First-principles data

Within r²SCAN, rhombohedral NaIrF6 in R-3, #148 (+1.5% uniaxial strain along [1-100]) is found to have a ρ of 4.672 g cm⁻³ and a mean nearest-neighbor separation of 1.935 angstrom.

Sn2Ge2SSe2Te in Pmm2 was studied in r²SCAN, where its ρ equals 5.498 g cm⁻³, its mean nearest-neighbor separation equals 2.712 angstrom, its length of lattice vector a equals 4.047 angstrom, its length of lattice vector b equals 5.974 angstrom, its cell length c equals 8.749 angstrom and its average nearest-neighbor distance at the 6-coordinate Ge site equals 2.997 angstrom.

Zr2C in P-31m was studied in r²SCAN, where its ρ equals 6.324 g cm⁻³, its mean nearest-neighbor separation equals 2.322 angstrom, its length of lattice vector a equals 5.738 angstrom, its cell length c equals 5.371 angstrom and its average nearest-neighbor distance at the 3-coordinate Zr site equals 2.330 angstrom.

Ba4Sb2O in I4mm was studied in HSE, where its ρ equals 5.256 g cm⁻³, its mean nearest-neighbor separation equals 3.016 angstrom, its length of lattice vector a equals 5.236 angstrom, its cell length c equals 18.64 angstrom and its mean distance between the Ba site and its first-shell neighbors equals 3.519 angstrom.

Within HSE06+D3, H in P63/mmc (at 4 GPa) is found to have a ρ of 0.257 g cm⁻³, a mean nearest-neighbor separation of 0.741 angstrom, a shortest H nearest-neighbour distance of 0.741 angstrom and a d_max from H to its first coordination shell of 0.741 angstrom. In the lab, H2 (hexagonal, P63/mmc) at ambient pressure shows a density of 0.089 g/cm³.

Within GGA-PBEsol, tetragonal CaAgO2 in P4/mmm, #123 is found to have a ρ of 5.663 g cm⁻³, a mean nearest-neighbor separation of 2.185 angstrom, a length of lattice vector a of 4.105 angstrom, a cell length c of 3.131 angstrom and an average nearest-neighbor distance at the 8-coordinate Ca site of 2.581 angstrom.

monoclinic MnVFe10 in C2/m, #12 was studied in GGA-PBEsol (remark: doubtful), where its ρ equals 8.398 g cm⁻³, its mean nearest-neighbor separation equals 2.414 angstrom, its length of lattice vector a equals 7.895 angstrom, its length of lattice vector b equals 5.606 angstrom, its cell length c equals 6.256 angstrom and its conventional unit cell angle β equals 108.4 °.

Within HSE, trigonal MgP2O6 in P-31m, #162 is found to have a ρ of 3.898 g cm⁻³, a mean nearest-neighbor separation of 1.739 angstrom, a length of lattice vector a of 4.456 angstrom, a cell length c of 4.515 angstrom and an average nearest-neighbor distance at the 6-coordinate P site of 1.691 angstrom. Experiment gives MgP2O6 (amorphous) a density of 2.43 g/cm³ (melt-quenched glass).

Within r²SCAN, TiZr2V in F-43m (remark: doubtful) is found to have a ρ of 5.820 g cm⁻³, a mean nearest-neighbor separation of 2.965 angstrom, a length of lattice vector a of 6.847 angstrom and an average nearest-neighbor distance at the 8-coordinate Zr site of 2.965 angstrom.

TaNi2 in P6/mmm was studied in r²SCAN, where its ρ equals 12.87 g cm⁻³, its mean nearest-neighbor separation equals 2.459 angstrom, its length of lattice vector a equals 4.111 angstrom, its cell length c equals 2.630 angstrom and its average nearest-neighbor distance at the 14-coordinate Ta site equals 2.702 angstrom.

orthorhombic ZrCo2In in Immm, #71 was studied in r²SCAN, where its ρ equals 8.795 g cm⁻³, its mean nearest-neighbor separation equals 2.708 angstrom and its mean separation ⟨d⟩ between indium and its 8 closest neighbors equals 2.708 angstrom.

cubic LiLaPtSn in F-43m, #216 was studied in r²SCAN, where its ρ equals 9.123 g cm⁻³, its mean nearest-neighbor separation equals 3.006 angstrom, its length of lattice vector a equals 6.943 angstrom and its average nearest-neighbor distance at the 8-coordinate La site equals 3.006 angstrom.

trigonal ZnAl2SnO6 in P-3m1, #164 was studied in r2SCAN+D3(BJ), where its ρ equals 5.002 g cm⁻³, its mean nearest-neighbor separation equals 1.878 angstrom, its length of lattice vector a equals 3.084 angstrom and its average nearest-neighbor distance at the 6-coordinate Zn site equals 2.101 angstrom.

Within r²SCAN, TiGeTe4 in P21212 is found to have a ρ of 6.088 g cm⁻³, a mean nearest-neighbor separation of 2.751 angstrom, a length of lattice vector a of 5.867 angstrom, a length of lattice vector b of 7.418 angstrom, a cell length c of 7.909 angstrom and a mean separation ⟨d⟩ between germanium and its 6 closest neighbors of 2.941 angstrom.

Cd2Sc3InO8 in R-3m was studied in r²SCAN, where its ρ equals 5.394 g cm⁻³, its mean nearest-neighbor separation equals 2.137 angstrom, its length of lattice vector a equals 6.393 angstrom, its cell length c equals 15.72 angstrom, its mean separation ⟨d⟩ between indium and its 6 closest neighbors equals 2.179 angstrom and its mean separation ⟨d⟩ between scandium and its 6 closest neighbors equals 2.124 angstrom.

Within HSE, tetragonal AgFeO2 in I-42d, #122 is found to have a ρ of 5.806 g cm⁻³, a mean nearest-neighbor separation of 1.997 angstrom, a length of lattice vector a of 5.068 angstrom, a cell length c of 8.717 angstrom and an average nearest-neighbor distance at the 2-coordinate O site of 1.868 angstrom. In experiments on AgFeO2 (delafossite, R-3m), the density is 6.39 g/cm³ (single crystal, Berman balance in toluene).

Within r²SCAN, hexagonal LuTe in P-6m2, #187 is found to have a ρ of 9.051 g cm⁻³, a mean nearest-neighbor separation of 3.054 angstrom, a length of lattice vector a of 4.017 angstrom, a cell length c of 3.973 angstrom and an average nearest-neighbor distance at the 6-coordinate Lu site of 3.054 angstrom.

SrMgZn2H7F in Amm2 was studied in HSE, where its ρ equals 3.287 g cm⁻³, its mean nearest-neighbor separation equals 1.833 angstrom, its length of lattice vector a equals 6.613 angstrom, its length of lattice vector b equals 5.876 angstrom, its cell length c equals 6.988 angstrom and its mean separation ⟨d⟩ between fluorine and its 2 closest neighbors equals 2.205 angstrom.

In2S2BrI in Pmm2 was studied in r2SCAN+D3(BJ), where its ρ equals 4.840 g cm⁻³, its mean nearest-neighbor separation equals 2.669 angstrom, its length of lattice vector a equals 3.872 angstrom, its length of lattice vector b equals 5.289 angstrom, its cell length c equals 8.386 angstrom and its average nearest-neighbor distance at the 6-coordinate In site equals 2.689 angstrom.

Within r2SCAN+D3(BJ), monoclinic Hf2H4Se3S in Cm, #8 is found to have a ρ of 5.069 g cm⁻³, a mean nearest-neighbor separation of 1.860 angstrom, a length of lattice vector a of 18.28 angstrom, a length of lattice vector b of 3.727 angstrom, a cell length c of 6.443 angstrom and a conventional unit cell angle β of 109.9 °.

Within r²SCAN, B1 ZrN (-1.2% uniaxial strain along [001]) is found to have a ρ of 7.304 g cm⁻³, a mean nearest-neighbor separation of 2.265 angstrom, a shortest Zr nearest-neighbour distance of 2.265 angstrom, a d_max from Zr to its first coordination shell of 2.298 angstrom and an average lateral strain of 0.211 %. As measured, unstrained ZrN (NaCl type, Fm-3m) has a density of 7.349 g/cm³ (X-ray density).

In4BiSb3 in I4mm was studied in GGA-PBEsol, where its ρ equals 7.660 g cm⁻³, its mean nearest-neighbor separation equals 3.019 angstrom, its length of lattice vector a equals 6.816 angstrom, its cell length c equals 9.646 angstrom, its mean separation ⟨d⟩ between bismuth and its 4 closest neighbors equals 3.074 angstrom and its mean separation ⟨d⟩ between antimony and its 4 closest neighbors equals 3.013 angstrom.

orthorhombic ordered BaMg1.5Cd0.5Sb2 in C222, #21 was studied in r²SCAN, where its ρ equals 5.073 g cm⁻³, its mean nearest-neighbor separation equals 3.054 angstrom, its length of lattice vector a equals 6.447 angstrom, its length of lattice vector b equals 14.92 angstrom, its cell length c equals 6.447 angstrom and its mean separation ⟨d⟩ between magnesium and its 8 closest neighbors equals 3.053 angstrom.

Within r²SCAN, orthorhombic ordered BaAu2Al0.5Ga0.5Ge in C222, #21 is found to have a ρ of 9.364 g cm⁻³, a mean nearest-neighbor separation of 2.796 angstrom, a length of lattice vector a of 6.491 angstrom, a length of lattice vector b of 10.99 angstrom, a cell length c of 6.485 angstrom and a mean separation ⟨d⟩ between gallium and its 4 closest neighbors of 2.656 angstrom.